Calculated properties

At the r²SCAN+rVV10 level, MoCl5 adsorbed on a full inhibitor layer of (3-aminopropyl)triethoxysilane (bound by APTES + H* → SiC7H18NO2* + C2H6O; 1.4 per nm²) on amorphous SiO$_2$ with 4.1 OH/nm² (supercell area of 1.45 nm²) (remark: one patch of a glass that a learned potential made; the slab has a lower form) shows a shortest distance from the molecule's Cl to the surface's O of 3.08 Å, a height of the precursor Mo atom above the topmost heavy atom of the undisturbed layer of 0.2 Å and a net QTAIM (Bader) charge of the adsorbed species of -0.02 e.